r2SCAN meta-GGA predicts that a neutral I-site vacancy (site 1 of 4) in monoclinic FeRb2I4 [P2_1, no. 4] (28-atom cell, chemical potentials of the pure elements) has a defect formation energy of 2.5 eV. PET-OMat-S (machine-learned potential) gives a neutral Co vacancy in Co4SnSb12 [Im-3] (34-atom cell, from the pure elements) a defect formation energy of 1.5 eV. DFT (PBEsol) gives a neutral Se-site vacancy (site 5 of 7) in rhombohedral ordered ZnS0.125Se0.875 [R3m, no. 160] (48-atom cell, chemical potentials of the pure elements) a defect formation energy of 3.4 eV. HSE06 hybrid DFT gives a neutral Cs-site vacancy in hexagonal CsH [P6_3/mmc, no. 194] (cesium-rich, 36 atoms/cell) (remark: doubtful: it includes the strain energy of another functional's geometry) a defect formation energy of 3.1 eV. HSE06 hybrid DFT predicts that a neutral Sn-on-Pt antisite defect (site 2 of 2) in orthorhombic SnPt2La5 [Fmmm, no. 69] (32-atom cell, chemical potentials of the pure elements) (remark: doubtful: it includes the strain energy of another functional's geometry) has a defect formation energy of 0.9 eV. HSE06 hybrid DFT predicts that a neutral Mn vacancy in Mn2Cr3AlS8 [R-3m] (28-atom cell, from the pure elements) (remark: doubtful: it includes the strain energy of another functional's geometry) has a defect formation energy of 4.7 eV. r2SCAN meta-GGA predicts that a neutral Se-on-Si antisite defect in monoclinic LaKSiSe4 [P2_1, no. 4] (28-atom cell, chemical potentials of the pure elements) has a defect formation energy of 3.5 eV. PET-OMAD-S (machine-learned potential) gives a neutral La-site vacancy in rhombohedral Co2La2Si [R-3m, no. 166] (35-atom cell, chemical potentials of the pure elements) (remark: doubtful: it relaxed to a cell whose proportions differ from the given one's by over 8%) a defect formation energy of 2.5 eV. HSE06 hybrid DFT gives a neutral Te-site vacancy (site 7 of 7) in monoclinic Hg4CdMg2Te7 [Cm, no. 8] (42-atom cell, chemical potentials of the pure elements) (remark: doubtful: it includes the strain energy of another functional's geometry) a defect formation energy of 3.7 eV. rev-vdW-DF2 gives a neutral Se vacancy (site 4 of 4) in TiSnPt2Se8 [C2/m] (24-atom cell, from the pure elements) (remark: doubtful: it includes the strain energy of another functional's geometry) a defect formation energy of 1.1 eV. r2SCAN meta-GGA gives a neutral Cu-site vacancy in tetragonal CuPtMg4 [I422, no. 97] (48-atom cell, chemical potentials of the pure elements) (remark: doubtful) a defect formation energy of 0.7 eV. DFT (PBEsol) gives a neutral S-site vacancy in tavorite-type FeLiSO4F (32-atom cell, chemical potentials of the pure elements) (remark: doubtful) a defect formation energy of 4.7 eV.